DFT results

Compound & Space group & Case & Functional & Remark & Surface energy [J/m²] \\
\hline
HfNi6Si4 & #187 & (10-11) facet, no spin & r²SCAN & - & 2.07 \\
Ca3EuO4 & #123 & (110) facet & r2SCAN+rVV10 & - & 0.83 \\
Pb18TiSnO22 & #79 & (100) facet & r2SCAN+rVV10 & - & 0.66 \\
Pb2InI5 & #140 & (101) facet & r2SCAN+rVV10 & - & 0.23 \\
Y3Au4Al7 & #12 & (20-3) facet & r²SCAN & - & 1.41 \\
BaNi2P2 & #139 & (105) facet, no spin & r²SCAN & - & 0.78 \\
Ag8Cd15Ga8GeS32 & #1 & (100) facet & r²SCAN & - & 0.31 \\
Sr2InGe3 & #156 & (10-12) facet & r²SCAN & perhaps lowered by a distortion & 0.51 \\
RuBe2Zn & #123 & (110) facet & r²SCAN & - & 2.00 \\
ordered MgTe0.25Se0.75 & #31 & (100) facet & r2SCAN+rVV10 & - & 0.55 \\
Au2Sb3 & #194 & (0001) facet & r2SCAN+D4 & - & 0.30 \\
Mg7SnSb8F40 & #1 & (010) facet & r²SCAN & - & 0.26 \\
RbEr2Cu3Se5 & #63 & (150) facet & r²SCAN & - & 0.39 \\
Nd8YCr7O24 & P-1 & (02-3) surface & r²SCAN & - & 1.42 \\
tetragonal AgGaS2 & - & (102) facet & GGA-PBEsol & - & 0.47 \\
rhombohedral KNbO3 & R3m & (10-10) surface & r²SCAN & - & 0.91 \\
Ba5Cr5O14 & #164 & (11-20) facet & r²SCAN & - & 0.85 \\
Mn5Co6Ge & #71 & (011) facet & r²SCAN & - & 2.28 \\
Co3GaPb2 & P6/mmm & (10-10) surface & r²SCAN & - & 0.61 \\
Pd5GaAl2 & #139 & (001) facet & r²SCAN & - & 1.26 \\
Cu2HgGeSe2S2 & #5 & (110) facet & r²SCAN & - & 0.41 \\
La3SnO2 & #139 & (001) facet & r²SCAN & - & 0.79 \\
Ru2Ir3 & #15 & (11-3) facet & r²SCAN & - & 2.88 \\
ZrGa3 & #139 & (213) facet & r²SCAN & - & 1.40 \\
BaDyCuTe3 & #63 & (011) facet & r2SCAN+rVV10 & - & 0.51 \\
Zr2PdSb3 & P-4m2 & (001) surface & DFT-LDA & - & 0.97 \\
Ti4WIr3 & #229 & (111) facet & r²SCAN & - & 2.75 \\
GdAg3Br6 & #5 & (111) facet & r2SCAN+rVV10 & perhaps lowered by a distortion & 0.31 \\
Hg2SnSiAs4 & #82 & (110) facet & r2SCAN+rVV10 & - & 0.63 \\
Sc2Se2S & #12 & (131) facet & r2SCAN+rVV10 & - & 0.64 \\
Sb3Te2Se2 & #12 & (10-1) facet & r2SCAN+rVV10 & perhaps lowered by a distortion & 0.21 \\
Li6Si & R-3m & (10-11) surface & r²SCAN & - & 0.60 \\